DFT results

Calculations on N_O in Li5ReO6 in C2/m (4i site at (0.27, 0, 0.73)) with r²SCAN with HSE06 band edges yield a number of unpaired electrons per defect of charge +3 of 2, a number of unpaired electrons per defect of charge +2 of 1, a number of unpaired electrons per defect of charge +1 of 0.00 and a number of unpaired electrons per defect of charge -1 of 0.00.
With r²SCAN with HSE06 band edges, we obtain for V_N in Ta3O6N in Cm (Wyckoff site 2a, x = 0.94, y = 0, z = 0.79) (remark: further charges may be stable; By its imaginary polar vibration the perfect crystal would distort at 0 K, and these numbers are for the undistorted form) a number of unpaired electrons per defect of charge +3 of 0.00, a number of unpaired electrons per defect of charge +2 of 1 and a number of unpaired electrons per defect of charge +1 of 0.00.
Calculations on Nb_Ti in Ba3TiS5 in I4/mcm with r²SCAN+rVV10 with HSE06 band edges (remark: further charges may be stable) yield a number of unpaired electrons per defect of charge +1 of 0.00 and a number of unpaired electrons per defect of charge 0 of 1.
With r²SCAN+rVV10 with HSE06 band edges, we obtain for Li_Hg in Mg3HgTe4 in P-43m (remark: further charges may be stable) a number of unpaired electrons per defect of charge 0 of 1 and a number of unpaired electrons per defect of charge -1 of 0.00.
Calculations on Ce_Cd in Cd3ZnTe4 in I-42m (Wyckoff site 2a, x = 0, y = 0, z = 0) with r²SCAN+rVV10 with HSE06 band edges (remark: further charges may be stable) yield a number of unpaired electrons per defect of charge +1 of 1.
Calculations on La_Ba in double perovskite Ba2ZnMoO6 with r²SCAN with HSE06 band edges (remark: further charges may be stable) yield a number of unpaired electrons per defect of charge +1 of 0.00 and a number of unpaired electrons per defect of charge 0 of 1.
Calculations on Nb_Ti in CsNaTiO3 in Cmcm with r²SCAN with HSE06 band edges (remark: further charges may be stable) yield a number of unpaired electrons per defect of charge +1 of 0.00 and a number of unpaired electrons per defect of charge 0 of 1.
Calculations on P on Si's site in Cu2CdSiTe2Se2 in Fmm2 with r²SCAN+rVV10 with HSE06 band edges yield a number of unpaired electrons per defect of charge +1 of 0.00, a number of unpaired electrons per defect of charge 0 of 1 and a number of unpaired electrons per defect of charge -1 of 0.00.